Calculated properties

formula; space group; system; theory; result
SnHf2C; R3m; -; HSE03; volume 17.4 Å³/atom
Y3As2Bi; P-3m1; (0001) in-plane biaxial strain of -0.8%; OFR2; "density of states within about 0.2 eV of the Fermi level 0.197 states/eV per atom; energy relative to the unstrained cell 1.608 meV/atom; mean in-plane stress, positive in tension -0.985 GPa"